Calculated properties

| crystal | symmetry | case | method | remark | result |
|---|---|---|---|---|---|
| Mo₃Al | Pm3̄n | random distribution of molybdenum vacancies, 6.2 defects per 100 lattice sites, i.e. 8% of the Mo sublattice | r2SCAN on PBEsol geometries | - | g(E_F), electronic density of states per atom at the Fermi level 0.51 states/(eV atom) |
| Al₈Mo₃ | C2/m | randomly distributed substitutional Al on Mo sites, 6.1 defects per 100 lattice sites, i.e. 22% of the Mo sublattice | LDA on PBEsol geometries | - | g(E_F), electronic density of states per atom at the Fermi level 0.32 states/(eV atom) |
| RuSi | Pm3̄m | freestanding 0.82 nm (110) film, 4 ML thick | RPBE on rescaled r2SCAN geometries | - | g(E_F), electronic density of states per atom at the Fermi level 0.403 states/(eV atom) |
| ZrN | Fm3̄m | freestanding 1.83 nm (100) film, 8 ML thick | PBEsol on rescaled r2SCAN geometries | - | g(E_F), electronic density of states per atom at the Fermi level 0.307 states/(eV atom) |
| Ir | Fm3̄m | freestanding 1.09 nm (110) film, slab of 8 atomic layers, ordered Cl adlayer (9.5 atoms/nm²) on the top surface | PBEsol + non-self-consistent spin-orbit coupling on rescaled r2SCAN geometries | functionals differ widely on its moments | Fermi-level DOS normalized per conductor atom 1.25 states/(eV atom) |
| TiN | Fm-3m | free-standing 0.64 nm thick (100) film, 3 atomic layers, with 5.6 Cl atoms/nm² adsorbed in an ordered layer on the top face | DFT-r2SCAN | - | Fermi-level DOS normalized per conductor atom 0.332 states/(eV atom) |
| TaN | P6̄m2 | freestanding nanowire (growth direction [101̄0], diameter 0.99 nm), modeled as a periodic Ta₁₈N₁₈ cell of 36 atoms | RPBE on rescaled r2SCAN geometries | another spin state competes | g(E_F), electronic density of states per atom at the Fermi level 0.368 states/(eV atom) |
| RhSi | P213 | free-standing 1.07 nm diameter [110] nanowire, 46 atoms per repeat, as Rh23Si23 | RPBE on rescaled r2SCAN geometries | - | g(E_F), electronic density of states per atom at the Fermi level 0.386 states/(eV atom) |
| NbAs | I41md | free-standing 1.18 nm thick (001) film, 8 atomic layers, unlike faces with the top one Nb-terminated, with 8.3 O atoms/nm² adsorbed in an ordered layer on the top face | PBEsol + non-self-consistent spin-orbit coupling on rescaled r2SCAN geometries | - | Fermi-level DOS normalized per conductor atom 0.327 states/(eV atom) |
| TiSi | Pnma | randomly placed Si atoms on Ti sites, 6.2 per 100 lattice sites, or 12% of the Ti sites | LDA on PBEsol geometries | many defects may have changed form on relaxing | g(E_F), electronic density of states per atom at the Fermi level 0.46 states/(eV atom) |
| CoSi | P213 | free-standing 0.66 nm thick (100) film, 12 atomic layers, both faces Co/Si-terminated and cut 0.87 Å above the next Co/Si layer, with 5.2 O atoms/nm² adsorbed in an ordered layer on the top face | DFT-r2SCAN | magnetic here, unlike the bulk, perhaps spuriously | Fermi-level DOS normalized per conductor atom 0.308 states/(eV atom) |
| CoSi₂ | Fm3̄m | freestanding 1.23 nm (111) film, 12 atomic layers, Si termination top and bottom, bulk-truncated d_12(Si–Co) = 0.77 Å, ordered O adatoms (8.2 nm⁻²) on the top face only | DFT-r2SCAN | - | Fermi-level DOS normalized per conductor atom 0.494 states/(eV atom) |
| Al | Fm-3m | free-standing 0.69 nm thick (111) film, 3 atomic layers, with 7.3 Cl atoms/nm² adsorbed in an ordered layer on the top face | DFT-r2SCAN | partly reconstructed from the ideal cut | Fermi-level DOS normalized per conductor atom 0.430 states/(eV atom) |
| NiSi₂ | Fm3̄m | freestanding nanowire (growth direction [110], diameter 0.81 nm), modeled as a periodic Ni₅Si₁₀ cell of 15 atoms | RPBE on rescaled r2SCAN geometries | run without spin, though it may be magnetic | g(E_F), electronic density of states per atom at the Fermi level 0.688 states/(eV atom) |
| Ta | Im3̄m | freestanding nanowire (growth direction [111], diameter 1.24 nm), periodic cell containing 19 atoms | RPBE on rescaled r2SCAN geometries | functionals differ widely on its moments | g(E_F), electronic density of states per atom at the Fermi level 1.45 states/(eV atom) |
| Al₃Sc | Pm3̄m | freestanding 1.89 nm (111) film, 8 ML thick | RPBE on rescaled r2SCAN geometries | - | g(E_F), electronic density of states per atom at the Fermi level 0.396 states/(eV atom) |